Computed values

copper adatom on a free-standing trigonal-prismatic (2H) MoTe2 monolayer | HSE06 hybrid DFT (remark: the same atoms are lower as another defect; such sites, shapes and spins missed their lab check) | height of copper above the surface atomic plane of the 2D layer (charge state 0): 1.31 Å | Cu Bader charge, charge state 0: 0.20 e | shortest Cu–Te interatomic distance at charge -1: 2.50 Å | height of copper above the surface atomic plane of the 2D layer (charge state -1): 1.20 Å | Cu Bader charge, charge state -1: 0.20 e